{"compound": "perovskite SrHfO3:Ca (4 Ca_Sr per 8 f.u.)", "system": "one quasi-random cell, stress-free, space group Pm", "method": "GGA-PBEsol", "remark": "not checked against measurements", "lowest zone-centre optical mode frequency (40-atom cell, LO–TO splitting neglected) [1/cm]": 62, "ω_max(Γ) (optical modes, 40-atom cell, no LO-TO splitting) [1/cm]": 800}
{"compound": "TiO2 (structure type: anatase)", "system": "(112) film at -1% biaxial strain, space group C2/c", "method": "GGA-PBEsol", "remark": "not checked against measurements", "lowest zone-centre optical mode frequency (24-atom cell, LO–TO splitting neglected) [1/cm]": 69, "ω_max(Γ) (optical modes, 24-atom cell, no LO-TO splitting) [1/cm]": 815}
{"compound": "RP-phase Ca3Zr2O7", "system": "(001) film at +2% biaxial strain, space group Cmc21", "method": "GGA-PBEsol", "remark": "not checked against measurements", "lowest zone-centre optical mode frequency (24-atom cell, LO–TO splitting neglected) [1/cm]": 85, "ω_max(Γ) (optical modes, 24-atom cell, no LO-TO splitting) [1/cm]": 718}
{"compound": "rutile TiO2 with 2 Al for Ti and 1 O vacancy in 8 formula units", "system": "lowest arrangement found, (110) film at +2% biaxial strain, space group Cm", "method": "GGA-PBEsol", "remark": "not checked against measurements", "lowest zone-centre optical mode frequency (23-atom cell, LO–TO splitting neglected) [1/cm]": 35, "ω_max(Γ) (optical modes, 23-atom cell, no LO-TO splitting) [1/cm]": 845}
{"compound": "anatase TiO2 co-doped with 2 Zn and 4 Ta on Ti sites per 12 formula units", "system": "lowest arrangement found, stress-free, space group P-1", "method": "GGA-PBEsol", "remark": "not checked against measurements", "lowest zone-centre optical mode frequency (36-atom cell, LO–TO splitting neglected) [1/cm]": 70, "ω_max(Γ) (optical modes, 36-atom cell, no LO-TO splitting) [1/cm]": 869}
{"compound": "TiO2 in its rutile form", "system": "(101) film clamped to the lattice of WO2, space group P1", "method": "GGA-PBEsol", "remark": "not checked against measurements", "lowest zone-centre optical mode frequency (24-atom cell, LO–TO splitting neglected) [1/cm]": 68, "ω_max(Γ) (optical modes, 24-atom cell, no LO-TO splitting) [1/cm]": 762}
{"compound": "superlattice of alternating (001) layers of perovskite SrTiO3 and LaAlO3", "system": "1 and 1 cation planes in turn, stress-free, space group P4bm", "method": "GGA-PBEsol", "remark": "not checked against measurements", "lowest zone-centre optical mode frequency (40-atom cell, LO–TO splitting neglected) [1/cm]": 66, "ω_max(Γ) (optical modes, 40-atom cell, no LO-TO splitting) [1/cm]": 797}
{"compound": "(100)-oriented TiO2/GeO2 superlattice in the rutile structure", "system": "5 and 1 cation planes in turn, stress-free, space group P2/m", "method": "GGA-PBEsol", "remark": "not checked against measurements", "lowest zone-centre optical mode frequency (36-atom cell, LO–TO splitting neglected) [1/cm]": 60, "ω_max(Γ) (optical modes, 36-atom cell, no LO-TO splitting) [1/cm]": 798}